1. alpha-quartz SiO2 in P3221, Zr on Si's site next to a vacancy of Si, charge 0, atom: O with 2 O at 1.44 to 1.48 Å and 1 Zr at 2.47 Å, part of the defect: r²SCAN ΔSCF (remark: such values missed their lab check) initial-state contribution to the O 1s core-level shift relative to the perfect crystal 5.04 eV